DFT results

We ran rev-vdW-DF2//r2SCAN+rVV10 on the reaction O-H* + SiH3(NiPr2) → O-SiH3* + HNiPr2 (first ligand exchange) on mixed OH- and H-terminated Ge(100)-(2×1), one of each on every dimer, OH all on one side of the dimer row (1.28 nm² supercell) (remark: r2SCAN+rVV10 missed its lab check on barriers; a higher saddle may lie on the way; includes a rearrangement after desorption) and found that its Ea,overall incl. desorption (largest energy increase from any state to a later one) is 0.43 eV.